Calculated properties

At the HSE06 hybrid DFT level, CaPb2Cl6 [I4/mmm] shows a computed band gap of 4.44 eV.

According to HSE06 hybrid DFT, sulvanite-type Cu3NbS4 [P-43m, no. 215] has a net moment of 0.00 μB/atom.

According to r2SCAN meta-GGA, Nb5N7 [C2/m, no. 12] has a share of sunlight that a flat surface absorbs of 48 % and a transmittance of daylight through a film 200 nm thick of 0.0 %.

According to a sum over the Fermi surface (r²SCAN on LDA's structure, without spin-orbit coupling), Ta4NiC [P4/mcc, no. 124] has a mean plasma frequency of 3.39 eV, a lowest plasma frequency of any direction of 2.91 eV, a highest plasma frequency of any direction of 4.20 eV, a root-mean-square Fermi velocity of 3.25 10⁵ m/s, a resistivity times mean free path of 15.2 10⁻¹⁶ Ω m² and a resistivity times mean free path, along the best axis of 10.8 10⁻¹⁶ Ω m².

According to a learned potential, Reuss's bound at 300 K, on a structure that the potential relaxed and DFT didn't, Pd2Al [Pnma, no. 62] has a Reuss bulk modulus at 300 K by a learned potential of 169.5 GPa.

At the r2SCAN meta-GGA level, RaAgAu [I41md, no. 109] shows a density of 9.47 g/cm³, an energy above competing phases of 12 meV/atom, a cohesive energy of 3.09 eV/atom and a states at Fermi level of 0.40 per eV per atom.

At the HSE06 hybrid DFT level, TlSbS2 [R-3m, no. 166] shows a computed band gap of 0.60 eV. Experiment gives TlSbS2 (P-1) a band gap of 1.54 eV (300 K, indirect, electroabsorption).

At the linear response in PBEsol level, Lu2Mg2Ru [I4/mmm, no. 139] shows an electron-phonon coupling λ of 0.22.

At the HSE06 hybrid DFT level, gamma-CuBr shows a computed band gap of 2.16 eV. In experiments on it, the band gap is 3.05 eV (zinc blende, 298 K).

At the r2SCAN meta-GGA level, Li2AlO2F [P-3m1] shows a computed least direct gap of 7.78 eV.

At the r²SCAN+rVV10 level, RbAt [Fm-3m, no. 225] (remark: without LO-TO splitting) shows a top optical phonon of 74 cm-1.

According to r2SCAN meta-GGA, Hf2(CN2)N2 [P-3m1, no. 164] has an electronic permittivity of 5.95, a lowest optical vibration at Γ of 116 cm⁻¹, a highest vibration at Γ, with the longitudinal shift of 2238 cm⁻¹ and a mean frequency of the polar vibrations of 212 cm⁻¹.